Formula, Space group, Method, Remark, ΔH_f [eV per atom]
HfCo2P2, P-3m1, DFT (PBEsol), -, -0.98
S5Sn3Te, P3m1, r²SCAN+D3(BJ), -, -0.46
CrW3Zr2, R-3m, PET-OMat-S (machine-learned potential), -, -0.10
Ni2Ti, Immm, DFT (PBEsol), -, -0.42
Ag2MgSe2SnTe2, C2, PET-OMat-S (machine-learned potential), -, -0.41
HgP4Sc4Te, R3m, MACE-MPA-0 (machine-learned potential), -, -0.98
NiTaMo4, Cmmm, rMS-RPBEl, doubtful: it includes the strain energy of another functional's geometry, 0.12
ZnHg4SeTe4, Imm2, DFT (PBEsol), -, -0.19
C2Cr2Hf3N3, R3m, SCAN+rVV10, doubtful: it includes the strain energy of another functional's geometry, -1.15
Ti3Co3Al2, R32, N12, -, -0.41
HoIO4Sb2, P4/mmm, mBEEF, doubtful: it includes the strain energy of another functional's geometry, -2.03
NbPt2, Immm, DFT (LDA), doubtful: it includes the strain energy of another functional's geometry, -0.73
NbZrB2, Amm2, DFT (PBEsol), -, -0.78
Ag4CaMgS8Si2, Amm2, hybrid DFT (HSE06), doubtful: it includes the strain energy of another functional's geometry, -0.81
Se8Sn4Te2Ti, P3m1, rev-vdW-DF2, -, -0.41
Cl6KV, F-43m, SevenNet-0 (machine-learned potential), -, -1.35